FeCo2Ga (Fm-3m), Na substituting for Fe, 1 in 8 | GGA-PBEsol | lattice parameter a: 5.653 Å | mean dopant–neighbour distance over the 8 closest atoms: 2.545 Å | atomic volume change ΔΩ/Ω<sub>0</sub>: 0.880 %